Computed values

1. Ra2SrOsO6 (space group I4/m), 189Os Mössbauer effect: r2SCAN meta-GGA quadrupole coupling (Os) -8.51 mm/s, field gradient Vzz (Os) -11.9 ×10²¹ V/m², field gradient's asymmetry (Os) 0.03
2. Na2Hg2OsO6 (space group C2/m), 189Os Mössbauer effect: r2SCAN meta-GGA quadrupole coupling (Os) -18.51 mm/s, field gradient Vzz (Os) -26.0 ×10²¹ V/m², field gradient's asymmetry (Os) 0.20
3. Cs2OsI2Cl4 (space group I4/mmm), 189Os Mössbauer effect: r²SCAN+rVV10 quadrupole coupling (Os) 24.02 mm/s, field gradient Vzz (Os) 33.7 ×10²¹ V/m², field gradient's asymmetry (Os) 0.17
4. Th2OsAg (space group P21/m), 189Os Mössbauer spectrum: r2SCAN meta-GGA quadrupole coupling (Os) -17.87 mm/s, field gradient Vzz (Os) -25.1 ×10²¹ V/m², field gradient's asymmetry (Os) 0.28
5. AuOsBr6 (space group C2/m), 189Os Mössbauer effect: r²SCAN+rVV10 quadrupole coupling (Os) 9.12 mm/s, field gradient Vzz (Os) 12.8 ×10²¹ V/m², field gradient's asymmetry (Os) 0.26
6. SmOsSi3 (space group I4mm), 189Os Mössbauer effect: r2SCAN meta-GGA quadrupole coupling (Os) -4.81 mm/s, field gradient Vzz (Os) -6.76 ×10²¹ V/m², field gradient's asymmetry (Os) 0.00
7. CsFeOsO6 (space group P312), 189Os Mössbauer effect: r2SCAN meta-GGA quadrupole coupling (Os) -10.67 mm/s, field gradient Vzz (Os) -15.0 ×10²¹ V/m², field gradient's asymmetry (Os) 0.01
8. Ag6OsF12 (space group R-3), 189Os Mössbauer effect: r2SCAN meta-GGA quadrupole coupling (Os) 3.17 mm/s, field gradient Vzz (Os) 4.46 ×10²¹ V/m², field gradient's asymmetry (Os) 0.00
9. ScOsGe (space group P-62m), 189Os Mössbauer spectrum: r2SCAN meta-GGA quadrupole coupling (Os) 16.65 mm/s, field gradient Vzz (Os) 23.4 ×10²¹ V/m², field gradient's asymmetry (Os) 0.33
10. ErOsB2 (space group Pnma), 189Os Mössbauer effect: r2SCAN meta-GGA quadrupole coupling (Os) 11.91 mm/s, field gradient Vzz (Os) 16.7 ×10²¹ V/m², field gradient's asymmetry (Os) 0.71
11. OsI2F6 (space group P-1), 189Os Mössbauer effect: r²SCAN+rVV10 quadrupole coupling (Os) 2.84 mm/s, field gradient Vzz (Os) 3.99 ×10²¹ V/m², field gradient's asymmetry (Os) 0.73
12. OsSbSe (space group P21/c), 189Os Mössbauer effect: r2SCAN meta-GGA quadrupole coupling (Os) -9.23 mm/s, field gradient Vzz (Os) -13.0 ×10²¹ V/m², field gradient's asymmetry (Os) 0.13
13. Nb2OsB2 (space group P4/mnc), 189Os Mössbauer effect: r2SCAN meta-GGA quadrupole coupling (Os) -2.63 mm/s, field gradient Vzz (Os) -3.69 ×10²¹ V/m², field gradient's asymmetry (Os) 0.00
14. Sc2OsGa (space group P4/mmm), 189Os Mössbauer spectrum: r2SCAN meta-GGA quadrupole coupling (Os) 13.01 mm/s, field gradient Vzz (Os) 18.3 ×10²¹ V/m², field gradient's asymmetry (Os) 0.00
15. SrPb2OsO6 (space group P21/c), 189Os Mössbauer effect: r2SCAN meta-GGA quadrupole coupling (Os) -5.50 mm/s, field gradient Vzz (Os) -7.72 ×10²¹ V/m², field gradient's asymmetry (Os) 0.65
16. Ce2Ni3Os (space group R-3m), 189Os Mössbauer effect: r2SCAN meta-GGA quadrupole coupling (Os) -23.84 mm/s, field gradient Vzz (Os) -33.5 ×10²¹ V/m², field gradient's asymmetry (Os) 0.00
17. La5Ni2Sb (space group I4/mcm), 121Sb Mössbauer spectrum: r2SCAN meta-GGA quadrupole coupling (Sb) 0.92 mm/s, field gradient Vzz (Sb) -2.11 ×10²¹ V/m², field gradient's asymmetry (Sb) 0.00
18. C4H12FNO4Os (space group Aem2), 189Os Mössbauer effect: r²SCAN+rVV10 quadrupole coupling (Os) 5.62 mm/s, field gradient Vzz (Os) 7.88 ×10²¹ V/m², field gradient's asymmetry (Os) 0.45
19. CaSbTe2F (space group P4/nmm), 121Sb Mössbauer effect: r²SCAN+rVV10 quadrupole coupling (Sb) 1.53 mm/s, field gradient Vzz (Sb) -3.48 ×10²¹ V/m²
20. Y6CrSb2 (space group P-62m), 121Sb Mössbauer spectrum: r²SCAN+rVV10 quadrupole coupling (Sb) -0.05 mm/s, field gradient Vzz (Sb) 0.114 ×10²¹ V/m²
21. Li2OsO4 (space group P-1), 189Os Mössbauer spectrum: r2SCAN meta-GGA quadrupole coupling (Os) 16.07 mm/s, field gradient Vzz (Os) 22.6 ×10²¹ V/m², field gradient's asymmetry (Os) 0.78
22. BaOsH9 (space group P63/mmc), 189Os Mössbauer spectrum: r2SCAN meta-GGA quadrupole coupling (Os) -1.57 mm/s, field gradient Vzz (Os) -2.20 ×10²¹ V/m², field gradient's asymmetry (Os) 0.00
23. OsOBr2 (space group Immm), 189Os Mössbauer spectrum: r²SCAN+rVV10 quadrupole coupling (Os) -26.35 mm/s, field gradient Vzz (Os) -37.0 ×10²¹ V/m², field gradient's asymmetry (Os) 0.18
24. cadmium hexacyanoosmate(II) (space group P-31m), 189Os Mössbauer effect: r2SCAN meta-GGA quadrupole coupling (Os) -5.15 mm/s, field gradient Vzz (Os) -7.23 ×10²¹ V/m², field gradient's asymmetry (Os) 0.00
25. MnOsSb2O6 (space group P21/c), 189Os Mössbauer effect: r2SCAN meta-GGA quadrupole coupling (Os) -10.83 mm/s, field gradient Vzz (Os) -15.2 ×10²¹ V/m², field gradient's asymmetry (Os) 0.94
26. SrGaOsO5 (space group C2/c), 189Os Mössbauer effect: r2SCAN meta-GGA quadrupole coupling (Os) -8.54 mm/s, field gradient Vzz (Os) -12.0 ×10²¹ V/m², field gradient's asymmetry (Os) 0.39
27. OsBr2F2 (space group Cmmm), 189Os Mössbauer effect: r²SCAN+rVV10 quadrupole coupling (Os) 3.13 mm/s, field gradient Vzz (Os) 4.39 ×10²¹ V/m², field gradient's asymmetry (Os) 0.87
28. YbOsF6 (space group Fm-3m), 189Os Mössbauer effect: r2SCAN meta-GGA quadrupole coupling (Os) -22.27 mm/s, field gradient Vzz (Os) -31.3 ×10²¹ V/m², field gradient's asymmetry (Os) 0.78
29. Ba4RhSb (space group C2/c), 121Sb Mössbauer effect: r2SCAN meta-GGA quadrupole coupling (Sb) -2.65 mm/s, field gradient Vzz (Sb) 6.05 ×10²¹ V/m², field gradient's asymmetry (Sb) 0.78
30. SrScOsO6 (space group P312), 189Os Mössbauer effect: r2SCAN meta-GGA quadrupole coupling (Os) 10.72 mm/s, field gradient Vzz (Os) 15.1 ×10²¹ V/m², field gradient's asymmetry (Os) 0.07
31. CsNaOs2O8 (space group P-3m1), 189Os Mössbauer effect: r2SCAN meta-GGA quadrupole coupling (Os) 19.25 mm/s, field gradient Vzz (Os) 27.0 ×10²¹ V/m², field gradient's asymmetry (Os) 0.13
32. La4OsRhCl2 (space group P2/m), 189Os Mössbauer spectrum: r²SCAN+rVV10 quadrupole coupling (Os) -14.44 mm/s, field gradient Vzz (Os) -20.3 ×10²¹ V/m², field gradient's asymmetry (Os) 0.23